At the HSE06-D3(BJ)//r²SCAN+rVV10 with a CCSD(T) cluster correction level, the etch step (*O)SiF3 + CF3(g) → *O• + SiF3(CF3)(g) (CF3• breaking the last Si-O back bond, from the Si side; once the site has reacted with 2 HF) on amorphous SiO2 with 4.1 F per nm² (at a site where one Si atom starts bonded to F at 1.56, F at 1.57, F at 1.57, O at 1.60 Å, 1.45 nm² cell) (remark: not checked against measurements; one patch of a glass that a learned potential made; one site of one small amorphous model; the surface is metastable, as it has a lower form) shows an adsorption energy before reaction (negative if bound) of -0.13 eV.
According to HSE06-D3(BJ)//r²SCAN+rVV10, the etch step (*N)3Si(NH2) + HCl(g) → (*N)3SiCl + NH3(g) (HCl replacing NH2) on amorphous Si3N4 substrate covered with NH2 at 4.3 per nm² and NH at 4.3 per nm² (at the Si atom initially coordinated to four N atoms at 1.72, 1.75, 1.77 and 1.77 Å, breaking the 1.72 Å bond, 1.16 nm² supercell) (remark: not checked against measurements; a proton is already shared or passed in the adsorbed state; one patch of a glass that a learned potential made; one site of one small amorphous model; the surface is metastable, as it has a lower form) has an adsorption energy before reaction (negative if bound) of -1.39 eV.